Computed values

MACE-MPA-0 (machine-learned potential) run on SrCaAlNbO6 in F-43m (remark: doubtful: the cell and its end members may not have kept one structure) finished: energy of mixing from Sr2AlNbO6 and Ca2AlNbO6 in the Fm-3m structure = 2.643 meV/atom